1. MoAsP [Cmc21]: r²SCAN, quasi-harmonic to first order average linear CTE at 300 K (r2SCAN) 6.4 ppm/K, r2SCAN average linear TEC in the range 300–1000 K 7.1 ppm/K, mode-averaged Grüneisen parameter at 300 K calculated with the r²SCAN functional 1.38